Simulation summary

hexagonal Ti3Co3SiGe2 [P-6, No. 174] / DFT-r2SCAN / magnetic moment 0.17 μB per atom
1T-chromium ditelluride [P-3m1, No. 164], two-dimensional crystal, 5 layers / vdW-DF-C09 / magnetic moment 0.81 μB per atom